Computed values

Calculations on aqueous [WO(C6H4O2)(C6H5O2)(OH)] (octahedral, singlet, ligand bound by 3 phenolic O and 1 phenolic OH, protonated at coordinated phenolic O; ligand, in any protonation state: catecholate) with B3LYP-D4/C-PCM with 12 explicit outer waters yield a mean bond length from W to the ligand's phenolic O of 1.982 Å, a mean bond length from W to the ligand's phenolic OH of 2.329 Å, an average W–O(oxo) bond length of 1.722 Å, an average tungsten–hydroxide bond distance of 1.854 Å, a total number of HBs donated to the outer solvating waters of 2 and a number of hydrogen bonds accepted from outer-sphere water molecules of 2.